{"compound": "cubic RuSn(110)", "space_group": "Pm-3m", "system": "4.5 Å film", "method": "r²SCAN+SOC", "work function Φ [eV]": 4.62}